Simulation summary

We ran hybrid DFT (HSE06) on interstitial Na in C in Fd-3m (charge +1) (remark: from a small supercell, whose images affect the defect strongly) and found that its shortest Na–C distance around Na (×4) is 1.71 Å, its k_stretch(Na–C) for the 4 nearest C atoms is 29.3 eV/Å², its d(Na–C) for the 5th–10th nearest C atoms is 1.89 Å and its k_stretch(Na–C) for the 5th–10th nearest C is 15.8 eV/Å².

We ran DFT-PBEsol on Na_{i} in 3C-silicon carbide in F-43m, cubic (net charge +1 e) and found that its shortest Na–C distance around Na (×4) is 1.99 Å, its k_stretch(Na–C) for the 4 nearest C atoms is 11.8 eV/Å², its shortest Na–Si distance around Na (×6) is 2.32 Å and its k_stretch(Na–Si) for the 6 nearest Si atoms is 7.5 eV/Å².